Computed values

Pd<sub>9</sub>CuBi<sub>2</sub> in P4/mmm, #123, Pb-on-Bi substitution, 1 out of 4
functional: HSE12
density of states within about 0.4 eV of the Fermi level: 0.392 states/eV per atom

PdNiCuSn in Pmmm, #47, Ag-on-Pd substitution, 12.5% Ag doping
functional: TASK
density of states within about 0.4 eV of the Fermi level: 0.404 states/eV per atom

rock salt ScSe, Zn-on-Sc substitution, 1 out of 16
functional: vdW-DF-cx
density of states within about 0.4 eV of the Fermi level: 0.593 states/eV per atom

L12 Ni<sub>3</sub>Sn in Pm-3m, #221, vanadium-on-Ni substitution, 1 out of 24
functional: DFT-r2SCAN
density of states within about 0.4 eV of the Fermi level: 0.658 states/eV per atom
spin polarisation near the Fermi level: -2.15 %
net spin moment of the cell: 3.458 μB
largest spin moment on one atom: 1.598 μB